Al_5/F-TiN(111) (full F layer on the next N sites) (unreacted on the surface) was studied in r2SCAN+rVV10 (remark: this method missed its lab check; a lower flat form between the capping groups may have been missed; a larger cell may hold a lower, longer shape; rests on an intact structure that is metastable against reacting with the surface; an idealized termination), where its energy of the heaped or upright form less the flat-lying form equals -0.05 eV.
Within HSE06+D3(BJ)//r2SCAN+rVV10, Al_2/β-Si3N4(10-10) with surface NH2 and NH densities of 4.5 and 4.5 nm⁻², respectively (unreacted on the surface) (remark: the same calculation in r2SCAN+rVV10 missed its lab check; may include a change of the surface itself; an atom lies within the surface) is found to have an energy of the heaped or upright form less the flat-lying form of 0.26 eV.
Within PBEsol, the clean ZrN(100) surface with an adsorbed Bi_6 cluster (unreacted on the surface) (remark: the same calculation in r2SCAN+rVV10 missed its lab check; the program warned about an electronic state; the flat form isn't level) is found to have an energy of the heaped or upright form less the flat-lying form of 0.16 eV.
Fe_5 on single-layer MoTe2 (unreacted on the surface) was studied in PBEsol (remark: the same calculation in r2SCAN+rVV10 missed its lab check; the flat form isn't level), where its energy of the heaped or upright form less the flat-lying form equals -0.47 eV.
the Au_4 cluster on Mo(110) with a 1/2 ML (2×1) O overlayer in threefold hollows (unreacted on the surface) was studied in PBEsol (remark: the same calculation in r2SCAN+rVV10 missed its lab check; a larger cell may hold a lower, longer shape), where its energy of the heaped or upright form less the flat-lying form equals -1.17 eV.
6-atom Nb nucleus on a Cu(100) substrate (unreacted on the surface) was studied in PBEsol (remark: the same calculation in r2SCAN+rVV10 missed its lab check), where its energy of the heaped or upright form less the flat-lying form equals 1.18 eV.
a 6-atom In cluster on bare TaC(100) (unreacted with the surface) was studied in r2SCAN+rVV10 (remark: this method missed its lab check; a larger cell may hold a lower, longer shape), where its energy of the heaped or upright form less the flat-lying form equals 0.36 eV.
5-atom Sn cluster on CH3-covered Si(111) with full coverage of one CH3 on each top-layer Si atom (unreacted on the surface) was studied in r2SCAN+rVV10 (remark: this method missed its lab check; may include a change of the surface itself; the flat form isn't level), where its energy of the heaped or upright form less the flat-lying form equals -0.87 eV.
the clean GaAs(110) surface with an adsorbed Bi_6 cluster (unreacted on the surface) was studied in HSE06+D3(BJ)//r2SCAN+rVV10 (remark: the same calculation in r2SCAN+rVV10 missed its lab check), where its energy of the heaped or upright form less the flat-lying form equals -0.33 eV.
Within r2SCAN+rVV10, a 5-atom Zn cluster on monolayer MoSe2 (unreacted with the surface) (remark: this method missed its lab check; a larger cell may hold a lower, longer shape) is found to have an energy of the heaped or upright form less the flat-lying form of 0.09 eV.
Within RPBE, the clean RuAl(110) surface with an adsorbed Re_2 cluster (unreacted on the surface) (remark: the same calculation in r2SCAN+rVV10 missed its lab check) is found to have an energy of the heaped or upright form less the flat-lying form of 2.95 eV.
a 6-atom Nb cluster on bare tetragonal W2N(001), of the β-Mo2N type (unreacted with the surface) was studied in PBEsol (remark: the same calculation in r2SCAN+rVV10 missed its lab check; a larger cell may hold a lower, longer shape; rests on an intact structure that is metastable against reacting with the surface; the surface is metastable, as it has a lower form), where its energy of the heaped or upright form less the flat-lying form equals 0.52 eV.